r2SCAN+rVV10 with HSE06 band edges predicts that P42/mnm IrO2(110) on Pmn21 Cu2HgSiS4(110) (remark: this method failed a lab check: a barrier's change between two metals on one substrate) has an electron barrier of 0.86 eV and a hole barrier of 0.78 eV.
r2SCAN with HSE06 band edges gives a VSi2/AlGaN2 (0001) stack (remark: this method failed its lab check) an electron barrier of 1.35 eV and a hole barrier of 2.83 eV.